DFT-r2SCAN run on CoPtRh3 [Cmcm] finished: abs(m_spin) on Co (SOC) = 2.23 μB